titanium disilicide (#70), osmium substitutional on titanium, rich limits set by the pure elements or spontaneous vacancies, ignoring other compounds
functional: r2SCAN
remark: not checked against measurements
solution energy (Ti-rich, Os from bulk Os): 0.75 eV
solution energy (Si-rich, Os from bulk Os): -0.84 eV

Al4Ca (I4/mmm), interstitial O next to a vacancy of Ca
functional: LAK + defect scattering theory
remark: not checked against measurements
residual resistivity in the dilute limit (averaged over directions): 40.9 μΩ cm per at.%

Ge-Ge bond-breaking attack of HF2⁻(aq) on the Ge(GeH3)(OH)2-GeH3 cluster model of germanium, 3 further explicit waters, etchant at 1 mol/L, associative path
functional: ωB97M-V/SMD//B3LYP-D4
remark: this method missed its lab check
electronic energy of the reactant complex relative to the separated reactants: -48.8 kJ/mol
electronic energy of the first intermediate relative to the separated reactants (adduct): -24.3 kJ/mol
electronic energy of the second transition state relative to the separated reactants (Ge-Ge breaks): 45.8 kJ/mol
electronic energy of the second intermediate relative to the separated reactants (with the bond broken and a new group on the center): 43.9 kJ/mol
electronic energy of the third transition state relative to the separated reactants (H transfer): 55.7 kJ/mol

gas-phase protolysis Ru(CH3)Cp(CO)2 + HCl → Ru(CH3)Cl(CO)2 + CpH
functional: r2SCAN-D4//ωB97X-D3(BJ) (ωB97X-V for some structures)
remark: the same calculation in ωB97M-V missed its lab check on activation energies; part of the path wasn't followed, so the barrier may be higher
activation enthalpy at 298 K (from separated reactants, singlet path): 101.2 kJ/mol

gaseous GeH2I, name: iodogermyl radical
functional: binary-encounter-Bethe (BEB) theory on G0W0 levels//ωB97X-D3(BJ)
remark: not checked against measurements
electron-impact ionization rate coefficient (Maxwellian electrons, kT = 2 eV): 6.2e-16 m³/s
electron-impact ionization rate coefficient (Maxwellian electrons, kT = 3 eV): 4.2e-15 m³/s
electron-impact ionization rate coefficient (Maxwellian electrons, kT = 5 eV): 2.3e-14 m³/s
electron-impact ionization rate coefficient (Maxwellian electrons, kT = 10 eV): 9.6e-14 m³/s

rutile germania (#136), aluminum substitutional on germanium adjacent to an aluminum substitutional on germanium, charge -1, spin 1/2, about Cs symmetry, nucleus: Al with 6 O at 1.84 to 1.97 Å, part of the defect, 1.97 Å from the atom with the most spin
functional: PBEsol on HSE06 geometries
remark: the isotropic part lacks core polarization
isotropic ²⁷Al hyperfine coupling a: -11.2 MHz
axial ²⁷Al hyperfine coupling b (A∥ = a + 2b): 0.40 MHz

isolated Co adatom on Ta(110) with 25% Cu in the top layer
functional: PBEsol
remark: the same calculation in r2SCAN+rVV10 missed its lab check on metal adatoms; the adatom is metastable, as it's lower once it enters or rearranges the surface; functionals disagree on its spin; the added element's arrangement is assumed
adsorption energy from the free atom (negative if bound): -5.297 eV

Ni (Fm-3m), free-standing 1 nm diameter [100] nanowire, 26 atoms per repeat
functional: PBEsol
share of the bulk's bonds lost in the ideal cut (bonds of up to 2.94 Å): 24 %
share of undercoordinated atoms in the ideal cut: 69 %

interstitial H in amorphous Ga-Sn oxide (Ga:Sn = 1:1), mean over sites
functional: HISS
remark: a learned potential made the glass; leaves out levels buried in the valence band, so may be too shallow
filled Kohn-Sham level of H relative to the conduction band minimum (charge -1): -2.82 eV

indium(III) phosphide, phosphorus on the indium site adjacent to a selenium substitutional on phosphorus, in its lowest form at each charge
functional: HSE06
remark: the pair may not be bound
change in formation energy at a hydrostatic volume change of -1.5% (charge +2, Fermi level at the valence band top): 0 meV
change in formation energy at a hydrostatic volume change of +1.5% (charge +2, Fermi level at the valence band top): -3 meV
change in formation energy at -2% biaxial strain in the (001) plane in the most favourable orientation (charge +2, Fermi level at the valence band top): 130 meV
change in formation energy at +2% biaxial strain in the (001) plane in the most favourable orientation (charge +2, Fermi level at the valence band top): 232 meV
change in formation energy at -1% strain under uniaxial stress along [110] in the most favourable orientation (charge +2, Fermi level at the valence band top): 64 meV
change in formation energy at +1% strain under uniaxial stress along [110] in the most favourable orientation (charge +2, Fermi level at the valence band top): 23 meV

an N dangling bond (backed by two Si and one Ga) with added H near the interface of Si3N4 on the polar faces of Al0.25Ga0.75N, 1.4 Å into the amorphous Si3N4 from interface 1, the metal face, (0001), of Al0.25Ga0.75N against Si3N4
functional: HSE06
remark: one site in one model
net spin moment (charge state 0): 0.00 μB

monoclinic ZrO2 (P21/c), Sc on Zr's site next to Ta on Zr's site, charge -1, spin 1/2, about C1 symmetry, nucleus: Sc with 7 O at 2.07 to 2.36 Å, part of the defect, 3.27 Å from the atom with the most spin
functional: PBEsol on HSE06 geometries
remark: not checked against measurements
quadrupole coupling eQVzz/h of ⁴⁵Sc: -9.60 MHz

clean (110) surface of GaAs, reaction H2O → OH* + H* (dissociative adsorption), 1.35 nm² cell
functional: RPBE//r2SCAN+rVV10
remark: r2SCAN+rVV10 missed its lab check on barriers
activation barrier (from the adsorbed state): 1.43 eV
transition-state energy (relative to the separated reactants): 1.01 eV
reverse barrier: 0.55 eV

polar orthorhombic (Pca21) ZrO2 with La on 12.5% of the cation sites and compensating vacancies on 3.12% of the O sites, (001) film at 0% biaxial strain, one quasi-random Zr28La4O62 cell
functional: r2SCAN+rVV10
remark: not checked against measurements; the polar phase is strongly distorted
calculated band gap (counting any defect levels): 4.04 eV

cubic ZnS (F-43m) with Cl on 1.56% of the S sites (4.0×10²⁰ cm⁻³), periodic array of neutral dopants, at the undoped r2SCAN lattice, no spin-orbit coupling
functional: r2SCAN
remark: the same calculation in HSE06 missed its lab check
rise of the absorption edge (undoped host with as many electrons in rigid bands): 0.794 eV
optical effective mass (undoped host with as many electrons in rigid bands): 0.360 m_e
unscreened plasma energy (undoped host with as many electrons in rigid bands): 1.24 eV

phosphorus vacancy in the vicinity of the interface between a pseudomorphic In0.5Ga0.5P layer and GaAs(001), 0.7 Å into the In0.5Ga0.5P from interface 1, at a site bonded to 3 Ga + 1 In
functional: HISS
remark: one site in one model; the same calculation in HSE06 missed its lab check
effective correlation energy U (charge +2): -0.28 eV
effective correlation energy U (charge +1): 1.13 eV

amorphous indium gallium zinc oxide with an atomic ratio of In:Ga:Zn = 2:1:3, O atom (of a hydroxyl; neighbours Zn at 2.06 Å (which has 4 O), In at 2.28 Å (5 O), In at 2.38 Å (5 O); H at 0.981 Å; 0.98 Å from the defect) at interstitial H (charge +1; as a hydroxyl; nearest metals Zn at 2.4 Å, In at 2.7 Å, In at 2.7 Å, Zn at 2.9 Å and Zn at 3.0 Å)
functional: r2SCAN with half a core hole
remark: such values missed their lab check; a learned potential made the glass
shift of the onset of the O K-edge absorption (relative to the same atom without the defect): 1.81 eV
shift of the centroid of the O K-edge absorption (relative to the same atom without the defect): 1.16 eV

TiAl3 (I4/mmm), Br trapped at a vacancy of Al, the lowest of the inequivalent Al sites, Br next to 4 Ti and 8 Al
functional: r2SCAN
vibrational energy ħω of Br in the fixed host (lowest of three modes): 18 meV
vibrational energy ħω of Br in the fixed host (middle of three modes): 20 meV
vibrational energy ħω of Br in the fixed host (highest of three modes): 20 meV

Ir(111), with a quarter layer of O in fcc hollows (2×2), band of the antisymmetric deformation of CH3 bonded to C (mixed with the bend of CH bonded to two C and Ru; 2 modes per cell) at the reacting site after the step Ru(EtCp)2 → C14H17Ru* + H* (Ru(EtCp)2 dissociates at a C-H bond of an ethyl's CH3), 1.0 nm² cell
functional: rev-vdW-DF2
remark: such values missed their lab check in r2SCAN+rVV10; the product may have lower forms
harmonic wavenumber (intensity-weighted mean): 1437 cm-1

bixbyite indium(III) oxide (#206), carbon interstitial, charge +4, no free-carrier scattering, 1e20 defects/cm³
functional: HSE06 (partly with r2SCAN force constants) + T-matrix and Boltzmann transport
remark: the same calculation in r2SCAN missed its lab check on dopants that give free carriers; the defect's scattering is probably a little low
lattice thermal conductivity at 300 K (with only the defect's force-constant change, as if it had no mass): 8.26 W/(m K)

Cl substituting for Si at the coincidence interface of tetragonal MoSi2(110) with N-terminated WC-type TaN(0001), most stable site, one solute atom per 0.71 nm², matched at 4:9 surface cells, rotated by 0.1°, TaN strained by 2.8% and 2.5%
functional: r2SCAN
remark: an idealized interface, with no sites tried inside the TaN
shortest Cl-Mo distance from the solute: 2.69 Å
shortest Cl-Si distance from the solute: 2.72 Å
shortest Cl-N distance from the solute: 2.96 Å
Bader charge of the Cl solute: -0.58 e
Voronoi volume of the Cl solute: 19.0 Å³

bare RuAl(110), ordered monolayer of the phosphonic acid C6H6F9O3P (R-PO(OH)2 → RPO3H* + ½ H2, R = 1H,1H,2H,2H-perfluorohexyl)
functional: optB88-vdW on rev-vdW-DF2 geometries
remark: this kind of calculation missed its lab check; r2SCAN+rVV10's magnetism here may be an artefact
packing density with the lowest energy per molecule (out of 2.28, 2.66 and 3.19): 3.19 molecules/nm²

ZnEt2 adsorbed on bare monoclinic WO3(001), coverage 0.92 per nm², reacted: split into ZnC2H5 (on O) and C2H5 (on O), 1 Zn-C bond opened
functional: r2SCAN+rVV10
remark: not checked against measurements; electrons probably enter the slab's conduction band, so it's sensitive to the cell and method; other products may be lower
reactive adsorption energy from the gas (negative if exothermic): -2.07 eV

Sn_2 cluster on a 1T-PtSe2 monolayer, lowest form found, unreacted with the surface
functional: PBEsol
remark: the same calculation in r2SCAN+rVV10 missed its lab check
binding energy per atom against isolated adatoms (positive if bound): 0.39 eV
energy to detach one atom as an isolated adatom: 0.78 eV

V_O defect in amorphous In-Sc oxide, In/Sc = 5/1
functional: HSE06
remark: a learned potential made the glass; not checked against measurements
standard deviation over sites of the lowest single-hop barrier (charge +2, the vacancy moves): 0.41 eV

aluminum nitride, zirconium substitutional on aluminum adjacent to interstitial nitrogen, in its lowest form at each charge
functional: r2SCAN
remark: not checked against measurements
relaxation volume (charge +1, Fermi level at the valence band top): 18.8 Å³
relaxation volume (charge +1, Fermi level at the conduction band bottom): 25.5 Å³
slope of the formation energy with tensile biaxial strain in the (001) plane (charge +1, Fermi level at the valence band top): -398 meV/%
slope of the formation energy with tensile strain under uniaxial stress along [100] (charge +1, Fermi level at the valence band top, minimum over orientations): -178 meV/%
slope of the formation energy with tensile strain under uniaxial stress along [100] (charge +1, Fermi level at the valence band top, maximum over orientations): -70 meV/%

W diffusion along the coincidence interface of Ru(0001) with Si-terminated 3C-SiC(111), matched at 4:3 surface cells, rotated by 30°, SiC strained by 1.4% and 1.4%
functional: PBEsol
remark: the same calculation in r2SCAN missed its lab check; an idealized interface
segregation energy from its most stable site in bulk Ru (negative if bound): -0.38 eV

reaction MoCp2Cl* → MoCp2* + Cl* on Mo(110)
functional: optB88-vdW//rev-vdW-DF2
remark: the same calculation in rev-vdW-DF2 missed its lab check; an adsorbate's ring lies on the surface, and has nearly left its metal
activation barrier from the adsorbed reactant: 0.09 eV

amorphous gallium-zinc oxide (1:2 Ga:Zn), O atom (bonded to 1 Ga and 2 Zn; to 1 Ga and 3 Zn without the defect; 2.79 Å from the defect) at an O vacancy with one H 3.9 Å away (charge -1; as H on metal; the missing O was bonded to 4 Zn; the metals nearest to the vacant site are Zn at 1.6 Å, Zn at 1.8 Å, Zn at 1.9 Å, Zn at 2.1 Å and Zn at 2.9 Å)
functional: HSE06 on r2SCAN geometries
remark: such values missed their lab check; a learned potential made the glass; it may ionize in a larger cell; metals trap two of the electrons, and in HSE06 such forms are almost never as stable as charge +1
quadrupole coupling C_Q of ¹⁷O: 4.44 MHz

CH2CO* on NiSi(010) (Ni/Si termination, cell with b < a < c)
functional: detailed balance with unit sticking on optB88-vdW//rev-vdW-DF2
remark: the same calculation in rev-vdW-DF2 missed its lab check on binding energies
log10 of the desorption rate constant in s⁻¹ (200 °C): -7.7
log10 of the desorption rate constant in s⁻¹ (300 °C): -3.2
log10 of the desorption rate constant in s⁻¹ (400 °C): 0.0

non-crystalline Zn2SiO4, reaction Si-O + NH3 → Si-NH2 + H-O of one molecule with one Si-O bond, mean over 3 typical bonds
functional: r2SCAN on r2SCAN+rVV10 geometries
remark: the same calculation in r2SCAN+rVV10 missed its lab check on reaction energies; a learned potential made the glass; the search is unsure in glasses with a metal; at some sites the attacked bond doesn't fully break
reaction energy (from the free gas and the empty glass, negative if favourable): 1.62 eV

HfSi2 (Cmcm), free-standing 1.89 nm thick (110) film, 32 atomic layers, both faces Si-terminated and cut 0.38 Å above the next Si layer
functional: PBEsol on rescaled r2SCAN geometries
remark: this method missed its lab check on elements' work functions
work function: 4.88 eV